Calculated properties

r²SCAN gives Ca2In2I5Cl [Amm2] a density of 4.252 g/cm³, a mean distance to the nearest neighbour of 3.050 Å, a lattice constant a of 11.08 Å, a lattice constant b of 4.540 Å, a lattice constant c of 15.22 Å and a mean distance from Cl to its 2 nearest neighbours of 2.728 Å.